| crystal | symmetry | system | method | remark | separation of the neighboring ruthenium atoms pulled apart most under tensile loading to 0% strain [Å] | separation of the neighboring ruthenium atoms pulled apart most under tensile loading to 1% strain [Å] | separation of the neighboring ruthenium atoms pulled apart most under tensile loading to 2.5% strain [Å] | separation of the neighboring ruthenium atoms pulled apart most under tensile loading to 5% strain [Å] | separation of the neighboring ruthenium atoms pulled apart most under tensile loading to 7.5% strain [Å] | separation of the neighboring ruthenium atoms pulled apart most under tensile loading to 8.8% strain [Å] |
|---|---|---|---|---|---|---|---|---|---|---|
| Ru | P6$_3$/mmc | ordered substitutional alloy with Se occupying 1/16 of the Ru sites, neutral Ru15Se cell of symmetry Pm, in tension along [0001], other stresses relaxed | r²SCAN | run without spin, though a magnetic state lies lower at the highest stress; the cell distorts with no load, and only one orientation of that was followed | 2.787 | 2.818 | 2.864 | 2.942 | 3.030 | 3.077 |